{"formula": "huntite-type CeSc₃(BO₃)₄", "xc": "r2SCAN meta-GGA", "magnetic moment [μB per atom]": 0.05}
{"formula": "K1 Lu1 Mn1 Se3", "sg": "Cmcm", "xc": "r2SCAN+rVV10", "magnetic moment [μB per atom]": 0.00}
{"formula": "Ba1 K1 S6 Ta2", "sg": "P-6m2", "xc": "r2SCAN+rVV10", "magnetic moment [μB per atom]": 0.00}
{"formula": "Y2Hf2O7", "sg": "Amm2", "xc": "r2SCAN meta-GGA", "magnetic moment [μB per atom]": 0.00}
{"formula": "La2 O4 Se1 Si1", "sg": "P2/c", "xc": "DFT (PBE)", "magnetic moment [μB per atom]": 0.00}
{"formula": "F11 P1 Pb3", "sg": "Amm2", "xc": "r2SCAN+rVV10", "magnetic moment [μB per atom]": 0.00}
{"formula": "Be1 F4 Tl1", "sg": "P-3", "xc": "r2SCAN meta-GGA", "magnetic moment [μB per atom]": 0.00}
{"formula": "Sr2ZnTeO6", "sg": "R-3m", "xc": "r2SCAN meta-GGA", "magnetic moment [μB per atom]": 0.00}
{"formula": "C2 Si1 V1", "sg": "R-3m", "xc": "r2SCAN meta-GGA", "magnetic moment [μB per atom]": 0.16}
{"formula": "NaAgO2", "sg": "C2/m", "xc": "r2SCAN meta-GGA", "magnetic moment [μB per atom]": 0.00}
{"formula": "Fe1 Mn3 Sb1 Sn1", "sg": "Pmm2", "xc": "r2SCAN meta-GGA", "magnetic moment [μB per atom]": 0.00}
{"formula": "F4 Lu1 Na1", "sg": "P3", "xc": "HSE06 hybrid DFT", "magnetic moment [μB per atom]": 0.00}